When a GeBi2Te4/WSTe heterobilayer is calculated with HSE06 with r²SCAN's spin-orbit shift (remark: unreliable, as it has next to no gap), the theoretical bandgap of the bottom layer is 1.65 eV. When a MoSi2N4/MgAl2S4 heterobilayer is calculated with HSE06 with r²SCAN's spin-orbit shift, the theoretical bandgap of the bottom layer is 3.02 eV and the theoretical bandgap of the top layer is 2.40 eV. We ran HSE06 with r²SCAN's spin-orbit shift on a Ca(OH)2/GeSe heterobilayer and found that its theoretical bandgap of the bottom layer is 1.82 eV and its theoretical bandgap of the top layer is 5.13 eV. When MoS2 on ZrSSe is calculated with HSE06 with r²SCAN's spin-orbit shift, the theoretical bandgap of the bottom layer is 1.38 eV and the theoretical bandgap of the top layer is 2.07 eV. We ran HSE06 with r²SCAN's spin-orbit shift on LaOBr on GeH and found that its theoretical bandgap of the bottom layer is 1.95 eV and its theoretical bandgap of the top layer is 5.54 eV. When a HfS2/MoSi2N4 heterobilayer is calculated with HSE06 with r²SCAN's spin-orbit shift, the theoretical bandgap of the bottom layer is 2.40 eV and the theoretical bandgap of the top layer is 2.01 eV. When a ZrSe2/MoSTe heterobilayer is calculated with HSE06 with r²SCAN's spin-orbit shift (remark: unreliable, as it has next to no gap), the theoretical bandgap of the bottom layer is 1.49 eV and the theoretical bandgap of the top layer is 1.08 eV. We ran HSE06 with r²SCAN's spin-orbit shift on CH on ZrSSe (remark: unreliable, as it has next to no gap) and found that its theoretical bandgap of the bottom layer is 1.38 eV and its theoretical bandgap of the top layer is 4.32 eV. When a BiBrTe/GaS heterobilayer is calculated with HSE06 with r²SCAN's spin-orbit shift, the theoretical bandgap of the bottom layer is 3.30 eV and the theoretical bandgap of the top layer is 1.41 eV. When a BiITe/MoTe2 heterobilayer is calculated with HSE06 with r²SCAN's spin-orbit shift, the theoretical bandgap of the bottom layer is 1.37 eV and the theoretical bandgap of the top layer is 1.17 eV. When a CaI2/GeH heterobilayer is calculated with HSE06 with r²SCAN's spin-orbit shift, the theoretical bandgap of the bottom layer is 1.95 eV and the theoretical bandgap of the top layer is 4.65 eV. We ran HSE06 with r²SCAN's spin-orbit shift on a PtTeSe/HfS2 heterobilayer and found that its theoretical bandgap of the bottom layer is 2.01 eV and its theoretical bandgap of the top layer is 1.13 eV. We ran HSE06 with r²SCAN's spin-orbit shift on a MgCl2/ZrNBr heterobilayer and found that its theoretical bandgap of the bottom layer is 2.58 eV and its theoretical bandgap of the top layer is 7.44 eV. We ran HSE06 with r²SCAN's spin-orbit shift on a SnO/MoSSe heterobilayer and found that its theoretical bandgap of the bottom layer is 1.94 eV and its theoretical bandgap of the top layer is 3.96 eV. We ran HSE06 with r²SCAN's spin-orbit shift on a MgAl2S4/MoSe2 heterobilayer and found that its theoretical bandgap of the bottom layer is 1.79 eV and its theoretical bandgap of the top layer is 3.02 eV. We ran HSE06 with r²SCAN's spin-orbit shift on a CaFI/BiITe heterobilayer and found that its theoretical bandgap of the bottom layer is 1.17 eV and its theoretical bandgap of the top layer is 5.25 eV. When a WSi2N4/MoTe2 heterobilayer is calculated with HSE06 with r²SCAN's spin-orbit shift, the theoretical bandgap of the bottom layer is 1.37 eV and the theoretical bandgap of the top layer is 2.73 eV. When a CH/MoSTe heterobilayer is calculated with HSE06 with r²SCAN's spin-orbit shift, the theoretical bandgap of the bottom layer is 1.49 eV and the theoretical bandgap of the top layer is 4.32 eV. When a Ca(OH)2/BiTeBr heterobilayer is calculated with HSE06 with r²SCAN's spin-orbit shift, the theoretical bandgap of the bottom layer is 1.41 eV and the theoretical bandgap of the top layer is 5.13 eV. We ran HSE06 with r²SCAN's spin-orbit shift on a SnS/ZrNCl heterobilayer (remark: unreliable, as it has next to no gap) and found that its theoretical bandgap of the bottom layer is 2.88 eV and its theoretical bandgap of the top layer is 2.13 eV. When a HfSe3/HfS2 heterobilayer is calculated with HSE06 with r²SCAN's spin-orbit shift, the theoretical bandgap of the bottom layer is 2.01 eV and the theoretical bandgap of the top layer is 1.05 eV. When a ZrSe3/HgI2 heterobilayer is calculated with HSE06 with r²SCAN's spin-orbit shift, the theoretical bandgap of the bottom layer is 2.56 eV and the theoretical bandgap of the top layer is 1.22 eV. When a Cu2WS4/MoSi2N4 heterobilayer is calculated with HSE06 with r²SCAN's spin-orbit shift, the theoretical bandgap of the bottom layer is 2.40 eV and the theoretical bandgap of the top layer is 2.48 eV. We ran HSE06 with r²SCAN's spin-orbit shift on PtSSe on MoSeS and found that its theoretical bandgap of the bottom layer is 1.94 eV and its theoretical bandgap of the top layer is 2.11 eV.